## a-InGaZnO4 (low density, 5.53 g/cc), O atom (bonded to 1 In and 2 Ga; 2.94 Å from the defect) at an O vacancy holding two H (charge +2; as one H on metal and a hydroxyl; the missing O was bonded to 2 In and 2 Zn; nearest metals In at 1.9 Å, In at 2.1 Å, Zn at 2.4 Å, Zn at 3.1 Å and Ga at 3.6 Å)
r2SCAN meta-GGA results
remark: such values missed their lab check; a learned potential made the glass
quadrupole coupling C_Q of ¹⁷O: 5.91 MHz
field-gradient asymmetry η: 0.29